{"compound": "1T-tantalum(IV) sulfide", "method": "MACE-MPA-0 (machine-learned potential)", "remark": "doubtful: it includes the strain energy of another functional's geometry", "E_f [eV per atom]": -1.03, "measured": "TaS2 (hexagonal): formation enthalpy = -354 kJ/mol (298 K)"}
{"compound": "B5SbAs4", "space_group": "R3m, no. 160", "method": "r2SCAN", "E_f [eV per atom]": 0.03}